Calculated properties

r²SCAN run on SrVO3 [R-3m] finished: mean distance from Sr to its 12 nearest neighbours = 2.707 Å